{"compound": "ruthenium metal", "space_group": "P6₃/mmc", "system": "Cu_Ru–S_Ru defect pair, 96-site supercell, pair separation 2.36 Å, lattice-site separation 2.71 Å, 4 common host neighbors", "method": "r2SCAN meta-GGA", "change in the relaxation volume on pairing [Å³]": 0.0, "largest displacement of a host atom [Å]": 0.06, "Bader charge of Cu [e]": 0.13, "shortest Cu-Ru distance [Å]": 2.60, "displacement of Cu off the lattice site [Å]": 0.13, "Bader charge of S [e]": -0.58}